Q: What does transition-state theory on ωB97M(2)//PBE0-D3(BJ) give for the gas-phase reaction BiH2(OtBu) → BiH2(OH) + Me2C=CH2 (remark: not checked against measurements)?
A: The log10 of the high-pressure-limit rate constant in s⁻¹ at 200 °C is -12.7, the log10 of the high-pressure-limit rate constant in s⁻¹ at 300 °C is -8.1 and the log10 of the high-pressure-limit rate constant in s⁻¹ at 400 °C is -4.9.

Q: What does transition-state theory on ωB97M(2)//PBE0-D3(BJ) give for the gas-phase reaction AsH2(NEt2) → AsH3 + EtN=CHMe (remark: not checked against measurements)?
A: The log10 of the high-pressure-limit rate constant in s⁻¹ at 200 °C is -23.6, the log10 of the high-pressure-limit rate constant in s⁻¹ at 300 °C is -17.2 and the log10 of the high-pressure-limit rate constant in s⁻¹ at 400 °C is -12.7.

Task: estimate the transition-state theory on ωB97M-V//PBE0-D3(BJ) result for the gas-phase reaction GaH2(SH) → GaH + H2S (remark: not checked against measurements).
Answer: log10 of the high-pressure-limit rate constant in s⁻¹ at 200 °C -12.7, log10 of the high-pressure-limit rate constant in s⁻¹ at 300 °C -8.0 and log10 of the high-pressure-limit rate constant in s⁻¹ at 400 °C -4.7

Task: estimate the transition-state theory on r2SCAN-D4//PBE0-D3(BJ) result for the gas-phase reaction PH2Me → PH + CH4 (remark: not checked against measurements; the program warned about an electronic state; the products need a change of spin).
Answer: log10 of the high-pressure-limit rate constant in s⁻¹ at 200 °C -14.7, log10 of the high-pressure-limit rate constant in s⁻¹ at 300 °C -9.6 and log10 of the high-pressure-limit rate constant in s⁻¹ at 400 °C -6.1

Task: estimate the transition-state theory on r2SCAN-D4//PBE0-D3(BJ) result for the gas-phase reaction SbH2(SH) → SbH + H2S (remark: not checked against measurements; the products need a change of spin).
Answer: log10 of the high-pressure-limit rate constant in s⁻¹ at 200 °C -4.8, log10 of the high-pressure-limit rate constant in s⁻¹ at 300 °C -1.6 and log10 of the high-pressure-limit rate constant in s⁻¹ at 400 °C 0.7

Q: What does transition-state theory on r2SCAN-D4//PBE0-D3(BJ) give for the gas-phase reaction SeH(OSiMe3) → Se + SiMe3(OH) (remark: not checked against measurements; the products need a change of spin)?
A: The log10 of the high-pressure-limit rate constant in s⁻¹ at 200 °C is -5.0, the log10 of the high-pressure-limit rate constant in s⁻¹ at 300 °C is -1.9 and the log10 of the high-pressure-limit rate constant in s⁻¹ at 400 °C is 0.4.

Q: What does transition-state theory on ωB97M-V//PBE0-D3(BJ) give for the gas-phase reaction Ca(NEt2)2 → CaH(NEt2) + EtN=CHMe (remark: not checked against measurements; the saddle lies below the separated products)?
A: The log10 of the high-pressure-limit rate constant in s⁻¹ at 200 °C is 3.3, the log10 of the high-pressure-limit rate constant in s⁻¹ at 300 °C is 5.5 and the log10 of the high-pressure-limit rate constant in s⁻¹ at 400 °C is 6.7.

Task: estimate the transition-state theory on PBE0-D3(BJ) result for the gas-phase reaction Sc(NHMe)3 → ScH(NHMe)2 + HN=CH2 (remark: not checked against measurements; the saddle lies below the separated products).
Answer: log10 of the high-pressure-limit rate constant in s⁻¹ at 200 °C -6.4, log10 of the high-pressure-limit rate constant in s⁻¹ at 300 °C -2.1 and log10 of the high-pressure-limit rate constant in s⁻¹ at 400 °C 1.0

Task: estimate the transition-state theory on ωB97M-V//PBE0-D3(BJ) result for the gas-phase reaction Hf(iPr)(NMe2)3 → HfH(NMe2)3 + propene (remark: not checked against measurements).
Answer: log10 of the high-pressure-limit rate constant in s⁻¹ at 200 °C -2.7, log10 of the high-pressure-limit rate constant in s⁻¹ at 300 °C 0.0 and log10 of the high-pressure-limit rate constant in s⁻¹ at 400 °C 1.9

Q: What does transition-state theory on PBE0-D3(BJ) give for the gas-phase reaction InH2(NCO) → InH + HNCO (remark: not checked against measurements)?
A: The log10 of the high-pressure-limit rate constant in s⁻¹ at 200 °C is -7.2, the log10 of the high-pressure-limit rate constant in s⁻¹ at 300 °C is -3.5 and the log10 of the high-pressure-limit rate constant in s⁻¹ at 400 °C is -1.0.

Q: What does transition-state theory on PBE0-D3(BJ) give for the gas-phase reaction Si(NiPr2)(OMe)3 → SiH(OMe)3 + iPrN=CMe2 (remark: not checked against measurements)?
A: The log10 of the high-pressure-limit rate constant in s⁻¹ at 200 °C is -18.3, the log10 of the high-pressure-limit rate constant in s⁻¹ at 300 °C is -12.9 and the log10 of the high-pressure-limit rate constant in s⁻¹ at 400 °C is -9.0.

Task: estimate the transition-state theory on ωB97M(2)//PBE0-D3(BJ) result for the gas-phase reaction Si(NMe2)3(NEtMe) → Si(NHMe)(NMe2)3 + C2H4 (remark: not checked against measurements).
Answer: log10 of the high-pressure-limit rate constant in s⁻¹ at 200 °C -18.6, log10 of the high-pressure-limit rate constant in s⁻¹ at 300 °C -13.1 and log10 of the high-pressure-limit rate constant in s⁻¹ at 400 °C -9.1

Task: estimate the transition-state theory on r2SCAN-D4//PBE0-D3(BJ) result for the gas-phase reaction BCl2(NHiPr) → BCl2(NH2) + propene (remark: not checked against measurements).
Answer: log10 of the high-pressure-limit rate constant in s⁻¹ at 200 °C -19.5, log10 of the high-pressure-limit rate constant in s⁻¹ at 300 °C -13.7 and log10 of the high-pressure-limit rate constant in s⁻¹ at 400 °C -9.5

Q: What does transition-state theory on PBE0-D3(BJ) give for the gas-phase reaction Si(vinyl)F3 → SiHF3 + C2H2 (remark: not checked against measurements)?
A: The log10 of the high-pressure-limit rate constant in s⁻¹ at 200 °C is -28.5, the log10 of the high-pressure-limit rate constant in s⁻¹ at 300 °C is -21.2 and the log10 of the high-pressure-limit rate constant in s⁻¹ at 400 °C is -16.0.

Task: estimate the transition-state theory on ωB97M-V//PBE0-D3(BJ) result for the gas-phase reaction GeCl3(NMe2) → GeHCl3 + MeN=CH2 (remark: not checked against measurements).
Answer: log10 of the high-pressure-limit rate constant in s⁻¹ at 200 °C -20.9, log10 of the high-pressure-limit rate constant in s⁻¹ at 300 °C -14.9 and log10 of the high-pressure-limit rate constant in s⁻¹ at 400 °C -10.7

Task: estimate the transition-state theory on ωB97M-V//PBE0-D3(BJ) result for the gas-phase reaction Cu(NEt2) → CuH + EtN=CHMe (remark: not checked against measurements).
Answer: log10 of the high-pressure-limit rate constant in s⁻¹ at 200 °C -1.7, log10 of the high-pressure-limit rate constant in s⁻¹ at 300 °C 0.9 and log10 of the high-pressure-limit rate constant in s⁻¹ at 400 °C 2.8